Computed values

[transition-state theory on rev-vdW-DF2//r2SCAN+rVV10] amorphous SiO2 with 4.1×10¹⁴ OH/cm², (1-ethyl-1,4-cyclohexadiene)(ethylbenzene)ruthenium adsorbed on a full inhibitor layer of bis(dimethylamino)dimethylsilane (bound by SiMe2(NMe2)2 + H* → SiC4H12N* + C2H7N; 2.1 per nm²), less one molecule per cell,, 1.45 nm² supercell (remark: not checked against measurements; one patch of a glass that a learned potential made; the reference layer relaxed to a lower form; the slab has a lower form; with estimated vibrations): molecular desorption activation energy from the local Arrhenius slope at 250 °C = 0.85 eV, log10 of the rate constant for non-dissociative desorption in s⁻¹ at 150 °C = 8.9, log10 of the rate constant for non-dissociative desorption in s⁻¹ at 250 °C = 10.9, log10 of the rate constant for non-dissociative desorption in s⁻¹ at 350 °C = 12.2